DFT results

Q: What does r2SCAN+rVV10 give for LaAcTh₁₀ intermetallic (P3m1, trigonal) (no spin)?
A: The volume is 32.5 Å³/atom.

Q: What does r2SCAN give for LaPd intermetallic (Cmcm, orthorhombic)?
A: The volume is 25.7 Å³/atom.